* otherwise H-passivated Si(001)-2×1 surface, reaction SiHCl* → Si* + HCl(g) (elimination from an adsorbed fragment; the group's Cl leaves with one of its own H atoms) bridging the two atoms of one dimer (Si and Si), 2.36 nm² cell: r²SCAN+rVV10 (remark: not checked against measurements) reaction energy to the separated products 2.57 eV, reaction energy, final state = products on the surface before desorption 2.42 eV, desorption energy of the gas-phase product 0.15 eV
* surface reaction Al(N(CH3)2)F(ads) → AlF(ads) + N(CH3)2(ads) on RhAl(110) with Al/Rh termination: rev-vdW-DF2 (remark: this method puts whole depositions too far uphill) reaction energy E_rxn, non-interacting separate adsorbates 0.43 eV
* c-[CH(O)CHCHCHCHCH]* + O* → c-[CCH(O)CHCHCHCH]* + OH* on Mo(111): optB88-vdW//rev-vdW-DF2 (remark: not checked against measurements) reaction energy E_rxn, non-interacting separate adsorbates 0.41 eV
* RuH(PF2)(PF3)2* → Ru(PF2)(PF3)2* + H* on Ru(0001): RPBE//rev-vdW-DF2 (remark: this method puts whole depositions too far uphill) reaction energy E_rxn, non-interacting separate adsorbates 0.06 eV
* the reaction SiHI3* → SiHI2* + I* on Si-terminated hexagonal MoSi2(10-11): optB88-vdW//rev-vdW-DF2 (remark: not checked against measurements; the surface itself rearranges; an adsorbate has partly split) reaction energy E_rxn, non-interacting separate adsorbates -1.36 eV
* amorphous SiO2 film surface with an areal OH density of 4.1/nm², reaction O-H* + Ru(EtCp)2 → O-Ru(EtCp)* + EtCpH (Ru(EtCp)2 = bis(ethylcyclopentadienyl)ruthenium) at a full inhibitor layer of HCOOH (bound by HCOOH + OH* → CHO2* + H2O; 4.1 per nm²), less one molecule per cell,, 1.45 nm² cell: ωB97M-V//r²SCAN+rVV10 (remark: not checked against measurements; one patch of a glass that a learned potential made; the slab has a lower form) reaction energy to the adsorbed products, relative to the separated reactants 1.43 eV, net reaction energy with reactants and products at infinite separation 1.61 eV
* InGaZnO4 glass, reaction Zn-O + HF → Zn-F + H-O of one molecule with one Zn-O bond, at one 2.08 Å bond picked as typical, with the attacked Zn bonded to 5 O, and the leaving O to 3 Zn and 1 In at angles of 86°, 110° and 116° to the bond: rev-vdW-DF2 on r²SCAN+rVV10 geometries (remark: the same calculation in r2SCAN+rVV10 missed its lab check on reaction energies; a learned potential made the glass; other bonds change too; the search is unsure in glasses with a metal; the molecule falls apart with no barrier) reaction energy relative to the gas-phase molecule and the pristine glass (negative = exothermic) -0.16 eV
* amorphous Si2N2O, reaction Si-O + H2O → Si-OH + H-O of one molecule with one Si-O bond, lowest found in a search over such bonds: r²SCAN on r²SCAN+rVV10 geometries (remark: the same calculation in r2SCAN+rVV10 missed its lab check on reaction energies; a learned potential made the glass) reaction energy relative to the gas-phase molecule and the pristine glass (negative = exothermic) -0.66 eV
* amorphous HfO2 with 6.7 OH per nm², reaction O-H* + Ru(EtCp)2 → O-Ru(EtCp)* + EtCpH (Ru(EtCp)2 = bis(ethylcyclopentadienyl)ruthenium) at a full inhibitor layer of trimethoxy(propyl)silane (bound by Si(nPr)(OMe)3 + H* → SiC5H13O2* + CH4O; 2.5 per nm²), less one molecule per cell,, 1.19 nm² cell: r²SCAN+rVV10 (remark: not checked against measurements; a surface atom is drawn up, over an unknown barrier; one patch of a glass that a learned potential made; the separated products may be too high) net reaction energy with reactants and products at infinite separation 3.15 eV
* reaction RuCl4* + Al* → RuCl3* + AlCl* on Al-terminated RuAl(100): optB88-vdW//rev-vdW-DF2 (remark: this method puts whole depositions too far uphill; a bond is so stretched that an adsorbate may be little more than its pieces) reaction energy E_rxn, non-interacting separate adsorbates -0.17 eV
* reaction Ir(CH2CHCH2)3* + O* → Ir(CH2CHCH2)2(CH2CCH2)* + OH* on the Ir(211) surface: RPBE//rev-vdW-DF2 (remark: this method puts whole depositions too far uphill) reaction energy E_rxn, non-interacting separate adsorbates -0.54 eV
* amorphous Al2O3 film surface with an areal OH density of 7.2/nm², reaction O-H* + PH3 → O-PH2* + H2, 1.11 nm² cell: optB88-vdW//r²SCAN+rVV10 (remark: not checked against measurements; one patch of a glass that a learned potential made; other bonds change too; the slab has a lower form) reaction energy to the adsorbed products, relative to the separated reactants -0.26 eV, net reaction energy with reactants and products at infinite separation -0.17 eV, E_des of the gaseous product 0.08 eV
* reaction (Cp)* → cyclo[CCHCHCHCH]* + H* on Si-terminated ZrSi2(021) (axes c < a < b): r²SCAN+rVV10//rev-vdW-DF2 (remark: not checked against measurements) reaction energy E_rxn, non-interacting separate adsorbates -0.57 eV
* CHCHC* → CCHC* + H* on Ni(111): rev-vdW-DF2 (remark: not checked against measurements) reaction energy E_rxn, non-interacting separate adsorbates 0.14 eV
* clean W(110) surface, reaction Mo(CO)6 → Mo(CO)5* + CO* at a full inhibitor layer of 2,2,6,6-tetramethyl-3,5-heptanedione (enol) (bound by Hthd → C11H19O2* + ½ H2; 1.3 per nm²), 1.48 nm² cell: rev-vdW-DF2//r²SCAN+rVV10 (remark: not checked against measurements) reaction energy to the adsorbed products, relative to the separated reactants -3.11 eV
* non-crystalline silicon oxycarbide containing 9 atom % C but no H (simulation cell Si42C10O64), reaction Si-C + NH3 → Si-NH2 + H-C of one molecule with one Si-C bond, at one 1.96 Å bond picked for a low product, with the attacked Si bonded to 3 O and 1 C, and the leaving C to 4 Si at angles of 105°, 106° and 127° to the bond: PBE0-D3(BJ) on r²SCAN+rVV10 geometries (remark: the same calculation in r2SCAN+rVV10 missed its lab check on reaction energies; the glass is a bond-switching model) reaction energy relative to the gas-phase molecule and the pristine glass (negative = exothermic) -2.03 eV